Simulation summary

* L21 MnCo2Ti: optB88-vdW net magnetic moment 1.2 μB/atom
* chromium tantalate (space group I4_1md): PBEsol volume 11 Å³/atom
* BaCaF2Cl2 (space group R-3m), at 2 GPa: HSE06@PBE theoretical smallest direct gap 5.330 eV
* ordered Ga0.75Al0.25Sb0.25P0.25As0.5 (space group Pm), -0.75% biaxial strain in the (001) plane: GFN1-xTB (tight binding) energy relative to the unstrained cell 1.027 meV/atom, mean in-plane stress, positive in tension -0.908 GPa
* Al2NiTi (space group I4/mmm), +4.5% uniaxial strain along [001], other dimensions held: PBE mean distance to the nearest neighbour 2.682 Å, shortest distance from Ti to its first shell of neighbours 2.682 Å, longest distance from Ti to its first shell of neighbours 2.682 Å
* ordered PbZr0.5Ti0.5O3 (space group R3m), -1% biaxial strain in the (0001) plane: PBE mean electron effective mass 1.35 m_e
* cobalt monoboride (space group Cmcm), -1.2% uniaxial strain along [100]: PET-OMat-S (machine-learned potential) lowest optical phonon at the zone centre (negative if imaginary) 189.3 cm⁻¹
* ordered Sn0.1Ge0.9 (space group Imm2), +0.75% uniaxial strain along [100]: PBEsol density of states within about 0.2 eV of the Fermi level 0.030 states/eV per atom, energy relative to the unstrained cell 0.402 meV/atom, uniaxial stress, positive in tension 0.761 GPa
* LuAl3O6 (space group R3): r2SCAN volume 10 Å³/atom
* Nb2TiCN2 (space group P3m1): AM05 density of states within about 0.2 eV of the Fermi level 0.457 states/eV per atom
* Cd2HgSeTe2 (space group Imm2): PBEsol (remark: doubtful: the gap is so narrow that the bands may be crossed or inverted) theoretical smallest direct gap 0.030 eV
* Ni3PdGeSi3 (space group Pm), at 16 GPa: r2SCAN+rVV10 volume 12 Å³/atom